First-principles data

compound; space group; system; method; remark; result
Bi4V2O11; P-1; W dopant on a vanadium site, 1 in 4; DFT-LDA; -; "calculated largest spacing between adjacent energy levels near the Fermi level 2.136 eV; calculated energy gap between occupied and unoccupied states 0.043 eV"
Ni2AgCuAl6; P3m1; (11-20) surface plane, 8.2 Å film; DFT (PBEsol); -; vacuum work function 4.62 eV
Ba2HgSb2; Cmc21; -; HSE06 hybrid DFT; -; calculated band-gap energy 0.52 eV
MnFe2Ni3; C2/m; (100) surface plane, 3.7 Å film; MEAM (force field); -; surface energy γ 2.06 J/m2
Nb2SnO6; C2/m; -; BLYP; doubtful; effective mass of electrons 1.02 m0
Sc6BiSb2Se3; C2/m; -; DFT (PBEsol); -; "density of states within about 0.4 eV of the Fermi energy 0.482 states/eV per atom; G_H 45.15 GPa; modulus of elasticity (Hill average) 113.6 GPa; maximum zone-centre vibrational frequency of the computational cell 243.7 cm-1; E_mix (ref. Sc2BiSe and Sc2SbSe, both R-3m) 1.382 meV per atom; ν (Hill average) 0.258"
BaVNiP2; I-4m2; (100) surface plane, 5.8 Å film; HSE06 hybrid DFT; doubtful: the cells may differ in a second way, such as a distortion that only some of them made, so their differences needn't come from the stated change; vacuum work function 3.51 eV
ordered In0.2Ga0.8As0.4Sb0.6; F222; Zn dopant on a Ga site (site 2 of 2), 1 in 12; DFT (PBEsol); -; substitutional energy 0.43 eV